Formula, Symmetry, Case, Theory, Remark, Result
monoclinic zirconium oxide, P2_1/c, "Ga–Ga defect pair (Ga(Zr)–Ga(Zr)), charge -1, spin 1/2, about C1 symmetry, nucleus: Zr with 7 O at 2.03 to 2.29 Å, 2.2 Å from the atom with the most spin", PBEsol on HSE06 geometries, this charge is never the stable one, quadrupole coupling eQVzz/h of ⁹¹Zr 28.5 MHz; net spin on the atom (in its Voronoi cell) -0.007 electrons
ordered Hf0.5Zr0.5O2, Pc, "W–C defect pair (W(Hf)–C(O)), polar orthorhombic phase, Hf and Zr in alternate (001) planes, charge +1, spin 1/2, on the O site with 2 Hf and 1 Zr at a mean 2.11 Å, about C1 symmetry, nucleus: Zr with 6 O at 2.03 to 2.26 Å and 1 C at 2.36 Å, 2.36 Å from the atom with the most spin", DD-PBE0 on HSE06 geometries, not checked against measurements; this charge is never the stable one, quadrupole coupling eQVzz/h of ⁹¹Zr -28.3 MHz